{"formula": "bare Ru(0001)", "case": "ordered monolayer of the phosphonic acid C8H19O3P (R-PO(OH)2 → RPO3H* + ½ H2, R = octyl), 3.17 molecules per nm², 1 per cell", "xc": "optB88-vdW on rev-vdW-DF2 geometries", "remark": "this kind of calculation missed its lab check; such changes were mostly too negative; noisy by about 0.05 eV", "WF shift vs. uncoated substrate [eV]": -2.07}
{"formula": "amorphous Si2N2O surface terminated with 1.7 NH2, 3.4 OH and 3.4 NH groups per nm²", "case": "reaction O-H* + HfCp(NMe2)3 → O-Hf(C5H5)(NMe2)2* + HNMe2 (HfCp(NMe2)3 = (cyclopentadienyl)tris(dimethylamido)hafnium), 1.18 nm² surface unit cell, gas-phase pressure of 10 Pa", "xc": "transition-state theory on rev-vdW-DF2//r2SCAN+rVV10", "remark": "this method missed its lab check on sticking probabilities; its edge-sharing tetrahedra may be unusually reactive; one patch of a glass that a learned potential made; the slab has a lower form", "Arrhenius activation energy of the surface reaction starting from the adsorbed state at 250 °C [eV]": 0.04, "log10 of the rate constant from the adsorbed state in s⁻¹ at 250 °C": 12.2, "log k_b (base 10, backward reaction, s⁻¹) at 250 °C": 8.1, "decadic logarithm of the reaction probability per incident molecule at 250 °C": -0.2}
{"formula": "carbon–nitrogen neutral-atom pair in isolation", "case": "state: lowest found, energy reference: free atoms", "xc": "scalar-relativistic Hartree-Fock", "remark": "not checked against measurements", "interaction energy ΔE_int at 0.25 Å [eV]": 663.7, "interaction energy ΔE_int at 0.3 Å [eV]": 447.1, "interaction energy ΔE_int at 0.35 Å [eV]": 317.5, "interaction energy ΔE_int at 0.4 Å [eV]": 235.3, "interaction energy ΔE_int at 0.45 Å [eV]": 179.0, "interaction energy ΔE_int at 0.5 Å [eV]": 133.6}
{"formula": "polar orthorhombic (Pca21) Hf0.5Zr0.5O2 with Gd on 6.25% of the cation sites and compensating vacancies on 1.56% of the O sites", "case": "(001) film at -2% biaxial strain, one quasi-random Hf15Zr15Gd2O63 cell, uniform polarization reversal with the polar and spacer layers swapping roles", "xc": "DFT-PBEsol", "remark": "not checked against measurements", "energy barrier for polarization reversal [meV per formula unit]": 48.6, "ΔE between final and initial polarization states, E_final − E_initial, with dopants kept on their original sites [meV per formula unit]": 25.0, "P_s along c (ΔP/2) [μC/cm²]": 54.4}
{"formula": "WSi2", "sg": "I4/mmm", "case": "Na migration by the vacancy mechanism, on Si's site, paired with a vacancy of Si", "xc": "RPBE on r2SCAN geometries", "remark": "not checked against measurements; may not be converged with the cell's size", "solute–vacancy binding energy (positive = attractive) [eV]": 0.03}
{"formula": "shorted metal-ferroelectric-metal structure of Pca2_1 Hf0.5Zr0.5O2(001) with Mo(110) as top and bottom electrodes", "case": "6-cation-layer monodomain ordered-alloy film, abrupt interfaces, body-centered cubic molybdenum strained to match, cubic fluorite as the polarization reference", "xc": "r2SCAN+rVV10", "remark": "not checked against measurements", "lower principal misfit strain in the electrode fitted to the film (+ tensile, − compressive) [%]": 0.7, "maximum principal strain of the electrode matched to the film (tensile positive) [%]": 2.6}
{"formula": "ZrN", "sg": "Fm-3m", "case": "freestanding 1.19 nm (111) film, thickness 9 atomic layers, two Zr-terminated surfaces, T = 300 K, I ∥ [10-1], resolved by atomic-sphere weights", "xc": "DFT-r2SCAN", "remark": "magnetic here, unlike the bulk, perhaps spuriously", "layer-resolved ballistic conductance fraction (layer 1 from the top, Zr plane) [%]": 23.7, "layer-resolved ballistic conductance fraction (layer 2 from the top, N plane) [%]": 2.9, "layer-resolved ballistic conductance fraction (layer 3 from the top, Zr plane) [%]": 10.3, "layer-resolved ballistic conductance fraction (layer 4 from the top, N plane) [%]": 3.6, "layer-resolved ballistic conductance fraction (layer 5 from the top, Zr plane) [%]": 19.2}
{"formula": "elementary step CH2NH2(ad) → CH2(ad) + NH2(ad) on HfSi(210) terminated by Si atoms (axis order b < c < a)", "xc": "harmonic transition-state theory on RPBE//rev-vdW-DF2", "log10 of the forward rate constant in s⁻¹ at 200 °C": 4.3, "log10 of the forward rate constant in s⁻¹ at 300 °C": 5.9, "log10 of the forward rate constant in s⁻¹ at 400 °C": 7.1, "log10 of the reverse rate coefficient in s⁻¹ per surface site at 300 °C, for unit coverages of the reacting species": -0.3}
{"formula": "gaseous AlMe2(OAc)", "case": "name: (acetato)dimethylaluminium", "xc": "ωB97M-V//ωB97X-D3(BJ)", "carbon 2p content of the orbital vacated by vertical electron removal [%]": 78, "aluminum 3p content of the orbital vacated by vertical electron removal [%]": 8, "hydrogen 1s content of the orbital vacated by vertical electron removal [%]": 6, "carbon 2s content of the orbital vacated by vertical electron removal [%]": 4, "root-mean-square orbital radius r_rms of the electron removed by vertical ionization [angstrom]": 1.9}
{"formula": "SiI3CH3(ads) → SiI2CH3(ads) + I(ads) on Si-terminated PtSi(011) (axes b < a < c)", "xc": "RPBE//rev-vdW-DF2", "remark": "the reactant is unbound in this method, so this means little", "E_TS − E_IS, with the adsorbed reactant as initial state [eV]": 0.30}
{"formula": "ion-pair production in the gas phase (e + FeH2(CO) → FeH(CO)⁺ + H⁻ + e)", "xc": "CCSD(T)//ωB97X-D3(BJ)", "remark": "not checked against measurements; a ground state's spin is unsure", "thermodynamic threshold energy at 0 K [eV]": 8.92}
{"formula": "the gas-phase dissociative ionization e⁻ + MoMeCl4 → MoMeCl3 + Cl⁺ + 2 e⁻", "xc": "B2GP-PLYP-D3(BJ)//ωB97X-D3(BJ)", "remark": "not checked against measurements", "thermodynamic threshold energy at 0 K [eV]": 15.12}
{"formula": "Mn substituting for Al at the metastable form of the coincidence interface of RuAl(110) with O-terminated α-quartz SiO2(0001)", "case": "substituting on the most open Al site, one solute atom per 1.26 nm², matched at 10:6 surface cells, rotated by 0°, SiO2 strained by 1.1% and -1%", "xc": "DFT-r2SCAN", "remark": "not checked against measurements; an idealized interface, with no sites tried inside the SiO2; the partner has distorted; the clean interface may be only metastable; the host has moments that may be an artifact; the interface was relaxed in a higher electronic state", "impurity segregation energy with respect to a substitutional lattice site in bulk RuAl (negative if bound) [eV]": 0.31}
{"formula": "transfer of one H atom from adsorbed cyclo[C(CH2CH3)CH2CH2CH2CH2] to the surface, giving cyclo[C(CH2CH3)CH2CH2CH2CH]*, on the silicon-terminated (111) facet of CoSi2", "xc": "harmonic transition-state theory on RPBE//rev-vdW-DF2", "log10 of the forward rate constant in s⁻¹ at 200 °C": 4.0, "log10 of the forward rate constant in s⁻¹ at 300 °C": 5.7, "log10 of the forward rate constant in s⁻¹ at 400 °C": 6.9, "log10 of the reverse rate coefficient in s⁻¹ per surface site at 300 °C, for unit coverages of the reacting species": 4.1}
{"formula": "Ga-Zn-O in the amorphous phase (Ga:Zn at. ratio 1:2)", "case": "Zn atom (neighbours O at 1.88, 1.89 and 1.93 Å; nearest metal Ga at 2.91 Å; 2.44 Å from the defect) at interstitial H (charge +1; as a hydroxyl; nearest metals Ga at 2.4 Å, Zn at 2.4 Å, Zn at 2.4 Å, Zn at 2.7 Å and Zn at 2.9 Å)", "xc": "HSE06 ΔSCF on r2SCAN geometries", "remark": "not checked against measurements; a learned potential made the glass; includes a lasting rearrangement of the glass; without the cell's charged background, about 0.2 eV higher per unit of positive charge", "Zn 2p chemical shift in binding energy, referenced to the average of all Zn sites in the defect-free film [eV]": 1.12}
{"formula": "amorphous In-Ga-Zn-O (In:Ga:Zn = 3:1:1)", "case": "Zn atom (neighbours O at 1.89, 1.91 and 1.97 Å; nearest metal In at 2.92 Å; 2.59 Å from the defect) at an O vacancy (charge +2; the missing O was bonded to 1 In and 3 Zn; nearest metals Zn at 2.2 Å, Zn at 2.6 Å, In at 2.7 Å, Zn at 2.7 Å and Zn at 3.3 Å)", "xc": "DFT-r2SCAN", "remark": "not checked against measurements; a learned potential made the glass; without the cell's charged background, about 0.2 eV higher per unit of positive charge; with the core hole its sign may differ", "initial-state Zn 1s core-level shift (CLS) from the mean Zn binding energy in the defect-free film [eV]": 1.10, "Zn 1s binding energy shift without final-state effects, relative to the same atom in the absence of the defect [eV]": 1.00}